Simulation summary

Formula  Case  Theory  Calculated largest energy gap near the Fermi level [eV]  Calculated HOMO-LUMO gap [eV]
monoclinic NaOH  neutral point defect V(O), 24-atom cell  PBE0  5.639  5.639